Simulation summary

FeThH6 [R-3m], Y substitutional on Th, 1 in 4; DFT-PBEsol; cell length a: 4.369 Å; c: 10.67 Å; average distance from the dopant site to its 12 nearest neighbors: 2.376 Å; volume change per atom: -0.869 %
Ni3Pd5 [P4/mmm], Co substitutional on Ni (site 2 of 2), 8.33% Co; DFT-r2SCAN; cell length a: 2.720 Å; c: 14.60 Å; average distance from the dopant site to its 12 nearest neighbors: 2.646 Å; volume change per atom: 0.364 %
Pd3HfTe7Se [P3m1], P substitutional on Te (site 2 of 7), 1 in 21; r²SCAN+rVV10; cell length a: 3.978 Å; c: 22.33 Å; average distance from the dopant site to its 3 nearest neighbors: 2.401 Å; volume change per atom: -1.165 %
cuprite dicopper oxide; DFT-r2SCAN; cell length a: 4.246 Å [lab value: a = 4.27 Å]